Calculated properties

clean Si(001)-2×1, band of the Si-H stretch of SiH bonded to three Si (one mode per cell) at the reacting site after the step Si2H6(g) → Si2H5* + H* (at neighbouring atoms of two dimers in one row (bare Si and bare Ge)), 2.4 nm² cell / r²SCAN+rVV10 (remark: the product may have lower forms) / harmonic frequency: 2147 cm^-1 / anharmonic wavenumber estimated from a Morse potential: 2066 cm^-1 / harmonic frequency ω of the deuterated analog (D for H): 1544 cm^-1
α-quartz silicon dioxide (P3221), complex formed by a missing silicon atom and fluorine replacing oxygen, charge +1, C1 symmetry, local vibrational mode: the 2nd highest of 2 found about its light atoms, mainly a stretch of Si-F, in a phonon gap / r2SCAN (remark: its lab check passed, but had no case like this; further local modes may be missing) / harmonic vibrational frequency: 956 cm^-1 / harmonic wavenumber for a supercell of 72 lattice sites with single-k-point sampling: 957 cm^-1 / harmonic frequency with one ²⁸Si atom 1.57 Å from the defect's F replaced by ³⁰Si: 942 cm^-1
beta-silicon nitride, complex formed by an interstitial hydrogen atom and titanium replacing silicon, charge +1, C1 symmetry, local vibrational mode: the highest of 4, mainly a stretch of N-H / PBEsol at r²SCAN's lattice (remark: rough, as the stretch pulls hard on its neighbours) / harmonic vibrational frequency: 2236 cm^-1
monoclinic hafnia, complex formed by strontium replacing hafnium and carbon replacing oxygen, charge -2, at a 3-fold site of O, C1 symmetry, local vibrational mode: the only one, an asymmetric Hf-C-Hf stretch / r2SCAN (remark: its lab check passed, but had no case like this) / harmonic vibrational frequency: 894 cm^-1 / harmonic vibrational wavenumber after ¹²C → ¹³C isotopic substitution of the defect's C: 865 cm^-1